{"compound": "D022 TiAl3", "system": "Fe_Ti center, 1 out of 9", "method": "HSE06", "density of states N(E) averaged over approximately EF ± 0.4 eV [states/eV per atom]": 0.310, "spin polarization near the Fermi level [%]": -4.00, "total spin moment per cell [μB]": 3.616, "largest atomic spin magnetic moment [μB]": 2.988}
{"compound": "theta-Al2Cu", "space_group": "I4/mcm", "system": "Nb substituting for Cu, 6.25% Nb", "method": "HSE06", "density of states N(E) averaged over approximately EF ± 0.4 eV [states/eV per atom]": 0.310}
{"compound": "CaRh2GeP", "space_group": "I4mm", "method": "LDA", "density of states N(E) averaged over approximately EF ± 0.4 eV [states/eV per atom]": 0.505}
{"compound": "rutile VO2", "space_group": "P42/mnm", "system": "Co_V center, 12.5% Co-doped", "method": "r2SCAN", "density of states N(E) averaged over approximately EF ± 0.4 eV [states/eV per atom]": 0.410, "spin polarization near the Fermi level [%]": 93.09, "total spin moment per cell [μB]": 5.999, "largest atomic spin magnetic moment [μB]": 0.995}
{"compound": "YAu2Ga2", "space_group": "I4/mmm", "system": "Al_Ga center, 1 out of 10", "method": "r2SCAN+D3(BJ)+SOC", "density of states N(E) averaged over approximately EF ± 0.4 eV [states/eV per atom]": 0.444}
{"compound": "Fe3O4", "space_group": "I41/amd", "method": "TM", "density of states N(E) averaged over approximately EF ± 0.4 eV [states/eV per atom]": 0.692, "spin polarization near the Fermi level [%]": -46.97, "largest atomic spin magnetic moment [μB]": 3.974, "lab value": "Fe3O4 (Fd-3m): ordered moment = 3.82 μB (for Fe, A site, polarized neutron diffraction)"}
{"compound": "Mg2In9Ga", "space_group": "P4/mmm", "system": "Sn substituting for Mg, 1 in 4", "method": "HSE06", "density of states N(E) averaged over approximately EF ± 0.4 eV [states/eV per atom]": 0.386}
{"compound": "Ti2WTa2C5", "space_group": "R3m", "system": "neutral Ti-on-W antisite, 40-atom cell", "method": "r2SCAN+rVV10+SOC", "density of states N(E) averaged over approximately EF ± 0.4 eV [states/eV per atom]": 0.258}
{"compound": "EuTa2O6", "space_group": "P4/mmm", "method": "HSE06", "density of states N(E) averaged over approximately EF ± 0.4 eV [states/eV per atom]": 0.383, "spin polarization near the Fermi level [%]": 98.48, "largest atomic spin magnetic moment [μB]": 6.857}
{"compound": "Mg9LaY2", "space_group": "R-3m", "method": "PBEsol", "density of states N(E) averaged over approximately EF ± 0.4 eV [states/eV per atom]": 0.902}
{"compound": "Pd2B", "space_group": "Pnnm", "system": "Ga substituting for B, 1 in 8", "method": "PBEsol", "density of states N(E) averaged over approximately EF ± 0.4 eV [states/eV per atom]": 0.269}
{"compound": "Pt2In3", "space_group": "P-3m1", "system": "Pb substituting for In (6-fold site), 1 in 18", "method": "r2SCAN+SOC", "density of states N(E) averaged over approximately EF ± 0.4 eV [states/eV per atom]": 0.253}
{"compound": "Mg7In4Sn", "space_group": "P-3m1", "method": "HSE06", "density of states N(E) averaged over approximately EF ± 0.4 eV [states/eV per atom]": 0.295}
{"compound": "Ta4ScV7", "space_group": "P2/m", "system": "long dopant–dopant distance", "method": "SCAN+rVV10", "remark": "doubtful: the average over energy may be far from the value at the Fermi level itself, and can even change the other way", "density of states N(E) averaged over approximately EF ± 0.4 eV [states/eV per atom]": 1.318}
{"compound": "BaPt4In6", "space_group": "P-6m2", "system": "Al substituting for In (12-fold site), 1 in 18", "method": "r2SCAN", "density of states N(E) averaged over approximately EF ± 0.4 eV [states/eV per atom]": 0.335}
{"compound": "TiNbMo2N4", "space_group": "P-6m2", "system": "Nb_Mo× center, 32-atom simulation cell", "method": "HSE03", "density of states N(E) averaged over approximately EF ± 0.4 eV [states/eV per atom]": 0.316}